IrO2 (iridium oxide) in P4_2/mnm, vacancy-mediated migration of Mg, substitutional on the Ir site, paired with an Ir vacancy, chemical potentials limited by the elemental phases or spontaneous vacancy formation, competing compounds neglected | r2SCAN (remark: this method missed its lab check; a structure wasn't relaxed in its final electronic state; diffusion in real samples may be far faster) | activation energy of diffusion with equilibrium vacancies, Ir-rich: 8.92 eV | activation energy of diffusion with equilibrium vacancies, O-rich: 6.07 eV
bare, unpassivated (10-10) AlN, Cl atom (in Cl3Si; bonded to Si; Cl-Si 2.07 Å; one of 2 alike) of the adsorbed product of the step Si2Cl6 → SiCl3* + SiCl3* (SiCl3 = trichlorosilyl), at a coverage of 1.08/nm² | r²SCAN ΔSCF on r²SCAN+rVV10 geometries (remark: its lab check passed, but had no case like this; the product may have lower forms) | E_B(Cl 2p3/2) (adsorbate-free surface E_vac = 0, calibrated to one experimental line): 204.27 eV
non-crystalline In–Ga–Zn oxide with [In]:[Ga]:[Zn] = 1:4:1, O atom (bonded to 1 In and 2 Ga; 2.66 Å from the defect) at an O vacancy (charge +2; the missing O was bonded to 1 In, 1 Ga and 1 Zn; nearest metals Ga at 2.4 Å, Zn at 2.6 Å, In at 2.6 Å, Ga at 2.8 Å and Ga at 2.9 Å) | r2SCAN (remark: not checked against measurements; a learned potential made the glass; without the cell's charged background, about 0.2 eV higher per unit of positive charge; with the core hole its sign may differ) | initial-state chemical shift of the O 1s binding energy from its mean in the defect-free film: 0.14 eV | O 1s binding energy shift in the initial-state approximation, relative to the same atom without the defect: 0.45 eV
the reaction Ir(cod)(Cp)* → Ir(cyclo[CCHCHCHCH])(cod)* + H* on Ir(211), cod: 1,5-cyclooctadiene | harmonic transition-state theory on RPBE//rev-vdW-DF2 (remark: the barrier may be far too high, as the path may not begin at the reactant's lowest pose; DFT didn't follow the whole path) | common logarithm of the reaction probability per molecule striking the surface from the gas at 300 °C: -6.0
4H-silicon carbide in P6_3mc, C-site Cl complexed with C-site B, 4H polytype, charge -1, spin 1/2, on the hexagonal site of C and the quasi-cubic site of C, about C1 symmetry, nucleus: Si with 4 C at 1.89 to 1.90 Å and 1 Si at 2.65 Å, 2.65 Å from the atom with the most spin | r²SCAN on HSE06 geometries (remark: the isotropic part lacks core polarization) | A_iso(²⁹Si): -21.0 MHz | b(²⁹Si) (A∥ = a + 2b): -0.95 MHz
clean c-TaN(100) with a distorted structure, F atom (bonded to W, and to Ta of the surface; F-W 2.10 Å, F-surface Ta 2.13 Å; one of 4 alike) of intact adsorbed WF6, at a coverage of 0.65/nm² | RPBE ΔSCF on r²SCAN+rVV10 geometries (remark: not checked against measurements; the thin slab distorts; the surface is metastable, as it has a lower form; a lower magnetic state wasn't used; the slab is probably too thin, so it may be 0.4 eV off; a bond of the surface opens) | F 1s BE shift (after adding the work function of the surface without adsorbates, reference: F attached to W in WF6 vapor): -4.73 eV
Nb(110) + 26.1 H/nm² (adsorbed on the bare surface), 0.92 nm² slab cell | r²SCAN+rVV10 | avg. Bader partial charge prior to modification, surface Nb binding 1 added H: 0.07 e | post-modification mean Bader charge of surface Nb bound to 1 added H: 0.26 e | initial mean bond distance to back-bonded Nb neighbours, intact bonds, for surface Nb that takes up 1 added H: 2.841 Å | mean Nb–Nb back-bond length after modification, intact back bonds of surface Nb bonded to 1 added H: 2.898 Å
H-free amorphous silicon oxycarbide with 9 at.% C (Si42C10O64 model), reaction Si-C + CH3OH → Si-OCH3 + H-C of one molecule with one Si-C bond, at one 1.97 Å bond picked for a low product, with the attacked Si bonded to 3 O and 1 C, and the leaving C to 4 Si at angles of 100°, 110° and 111° to the bond, in the product | r²SCAN+rVV10 (remark: the glass is a bond-switching model) | separation between the Si under attack and the departing C: 4.49 Å | Si–O distance (attacked atom to the molecule's O): 1.61 Å | distance d(O–H) between the molecule's O and the H being transferred: 5.81 Å | r(leaving C···transferred H): 1.10 Å